Calculated properties

HSE run on Sr4AlTaO8 (space group Cmmm, orthorhombic) finished: calculated Eg^dir = 5.13 eV, calculated Eg^SOC = 4.95 eV, calculated smallest direct gap including spin–orbit coupling (SOC) = 5.09 eV
HSE run on BaFe2AmO5 (space group P4/mmm, tetragonal) finished: calculated Eg^dir = 0.30 eV
HSE run on NaBr·2H2O (space group P21/c, monoclinic) finished: calculated Eg^dir = 5.74 eV, calculated Eg^SOC = 5.62 eV, calculated smallest direct gap including spin–orbit coupling (SOC) = 5.62 eV
HSE run on RbSrCuF6 (space group Imma, orthorhombic) finished: calculated Eg^dir = 3.50 eV
HSE run on alpha-NaFeO2-type SrHfN2 finished: calculated Eg^dir = 1.85 eV, calculated Eg^SOC = 1.13 eV, calculated smallest direct gap including spin–orbit coupling (SOC) = 1.78 eV
HSE run on PdSnS (space group Pca21, orthorhombic) finished: calculated Eg^dir = 0.63 eV, calculated Eg^SOC = 0.33 eV, calculated smallest direct gap including spin–orbit coupling (SOC) = 0.60 eV
r²SCAN+U run on SrCrAmO4 (space group I4mm) finished: calculated Eg^dir = 0.50 eV, calculated Eg^SOC = 0.36 eV
HSE run on RbMnI3 (space group P-1, triclinic) finished: calculated Eg^dir = 4.32 eV, calculated Eg^SOC = 4.12 eV